nickel indium carbide (Ni₆In₂C) (Fm3̄m, No. 225), neutral C interstitial, 36-atom cell, from the pure elements by DFT-PBEsol => E_form 0.94 eV
titanium vanadium oxide (Ti₂VO₅) (C2/c, No. 15), substitutional Sn on the Ti site, 1 in 8 by DFT-HSE06 => calculated largest energy gap near the Fermi level 0.574 eV, calculated HOMO-LUMO energy gap ΔEHL 0.574 eV, net spin magnetization integrated over the cell 12 Bohr magnetons, maximum atom-resolved spin moment 2.139 Bohr magnetons
rock-salt BiY (Fm3̄m, No. 225) by DFT-PBEsol => longitudinal wave velocity of the polycrystalline aggregate 3.592 km/s, polycrystalline shear wave velocity 2.048 km/s, elastic Debye temperature θD 217.2 K
Mg-Ir-Ag-In compound MgIrAgIn (F4̄3m, No. 216), (110) facet, 9.1 Å film by DFT (LDA) => vacuum work function 4.56 eV
Sc₃As₂Se (Immm, No. 71), (100) facet, 7.6 Å film by rMS-RPBEl => vacuum work function 3.41 eV
Ag-Al compound Ag₃Al (C2/c, No. 15), neutral vacancy on the Ag sublattice (next to 9 Ag and 3 Al), 32-atom cell, Ag-rich by DFT-PBEsol => E_form 0.82 eV
Nb-Ni compound NbNi₃, thin film exposing the (0001) face, about 13 Å thick by DFT-PBEsol => unit-cell parameter a 5.079 angstrom, nearest-neighbor distance averaged over all atoms 2.504 angstrom, distance between the outermost atomic planes 10.67 angstrom
lanthanum rhodium gallium arsenide (La₂Rh₄GaAs₃) (C222, No. 21), substitutional Pt on the Rh site (site 2 of 3), 1 in 12 by DFT-HSE06 => N(E) within ~0.4 eV of EF 0.487 states/eV per atom
calcium gold germanide (Ca₃Au₄Ge₂) (C2/m, No. 12), (110) facet, 8.2 Å film by WC => vacuum work function 3.44 eV
Ba-Ag compound Ba₅Ag (P4/mmm, No. 123), (110) facet, 11.7 Å film by DFT-PBEsol => N(E) within ~0.2 eV of EF 1.464 states/eV per atom
Nb-Ni-Sn compound NbNi₂Sn, thin film exposing the (110) face, about 11 Å thick, with Ge for the outermost Sn by DFT-HSE06 => N(E) within ~0.2 eV of EF 0.398 states/eV per atom
titanium arsenide (Ti₂As) (Pnma, No. 62), substitutional Ga on the As site, 1 in 8 by r2SCAN-L => N(E) within ~0.4 eV of EF 0.913 states/eV per atom
Ta5B2P (Fmmm), neutral Ta vacancy (9-fold site), 32-atom cell, from the pure elements by DFT-PBEsol => E_form 4.48 eV
hcp Ca, (0001) facet, 19.2 Å film by DFT-r2SCAN => N(E) within ~0.2 eV of EF 1.302 states/eV per atom
Ir-Sn compound IrSn₂ (Fm3̄m, No. 225), (311) facet, 7.7 Å film by DFT-PBEsol => N(E) within ~0.2 eV of EF 0.756 states/eV per atom
alpha′-Ag3In (Pm-3m) by r2SCAN+D3(BJ)-ATM (remark: doubtful) => N(E) within ~0.4 eV of EF 0.305 states/eV per atom